Calculated properties

Task: estimate the r²SCAN result for a (100) film of TaAsO5 (about 10 Å thick (on the ordered crystal's own axes)).
Answer: IP 7.97 eV

Task: estimate the vdW-DF2 result for the (100) face of In2GaAs2Sb [I-4m2, tetragonal] (6.4 Å thin film).
Answer: IP 4.83 eV

Task: estimate the DFT-LDA result for the (001) face of ordered Si0.5Ge0.5 [C2/m, monoclinic] (hydrogen-terminated film, 20.1 Å thick) (remark: doubtful: the cell's symmetry or starting geometry may have kept it from a lower structure).
Answer: IP 4.65 eV

Task: estimate the rSCAN result for an ultrathin sheet of Ca2In2S5 [P-3m1, trigonal] (1-layer-thick film).
Answer: IP 5.90 eV

Q: What does HSE give for the (11-20) face of BaTaRhO6 [P312, trigonal] (7.9 Å thin film)?
A: The IP is 6.84 eV.

Q: What does DFT-LDA give for the (001) face of Li2O [P4_2/mnm, tetragonal] (10.7 Å thin film)?
A: The IP is 5.18 eV.

Task: estimate the HSE result for the (100) surface of Mg2Cd3Te5 [Imm2] (9.2 Å film).
Answer: IP 6.05 eV

Task: estimate the HSE result for the (110) surface of BaTiV2O8 [C2/m] (4.7 Å film).
Answer: IP 8.69 eV

Q: What does r²SCAN give for an ultrathin sheet of Pt3NiO8?
A: The IP is 7.56 eV.

Task: estimate the r2SCAN+rVV10 result for the (010) face of FeBi2F8 [C2/m, monoclinic] (7.3 Å thin film).
Answer: IP 4.40 eV

Q: What does HSE12s give for an ultrathin sheet of ordered Hf0.5Ti0.5SSe?
A: The IP is 6.16 eV.

Q: What does DFT-LDA give for the (001) face of Ba5Sb4 [Cmce, orthorhombic] (9.0 Å thin film)?
A: The IP is 2.29 eV.

Task: estimate the HISS result for Al substituting for Ga (next to 1 Ga, 1 S and 2 Te) in a sheet of Ga3TeSeS (16.7% Al) (remark: doubtful).
Answer: IP 6.08 eV

Task: estimate the AM05 result for the (010) face of YTaN2O [Pmc2_1, orthorhombic] (18.4 Å thin film).
Answer: IP 4.93 eV

Q: What does DFT-LDA give for the (010) face of In2AlNP2 [Imm2, orthorhombic] (7.9 Å thin film)?
A: The IP is 4.64 eV.

Task: estimate the TASK result for the (110) face of KTlSe3 [Cmc2_1, orthorhombic] (6.0 Å thin film).
Answer: IP 4.30 eV

Task: estimate the r²SCAN result for the (001) face of SnGe2 [I4_1/amd, tetragonal] (hydrogen-terminated film, 13.5 Å thick).
Answer: IP 4.59 eV

Q: What does HSE give for V_Se^{×} in a sheet of Bi2S2Se (supercell size: 35 atoms)?
A: The IP is 5.71 eV.

Task: estimate the TASK result for a sheet of Sn3Ge2S2Se8 [Cm] (1 layer) (remark: doubtful).
Answer: IP 6.24 eV

Task: estimate the HISS result for the (101) face of scheelite-type ScVO4 [I4_1/a, tetragonal] (8.8 Å thin film).
Answer: IP 8.11 eV

Task: estimate the optB88-vdW result for the (001) face of Sr3SeTe2 [Immm, orthorhombic] (13.8 Å thin film).
Answer: IP 4.16 eV

Task: estimate the GGA-PBEsol result for the (110) face of Sr2Sn3O8 [C2/m, monoclinic] (5.6 Å thin film).
Answer: IP 5.39 eV

Task: estimate the HSE result for the (100) face of BaNb2O6 [Pbam, orthorhombic] (6.1 Å thin film).
Answer: IP 6.63 eV

Task: estimate the r²SCAN result for the (100) surface of Ni4ZnO5 [C2/m] (12.8 Å film) (remark: not the ground state; doubtful).
Answer: IP 5.14 eV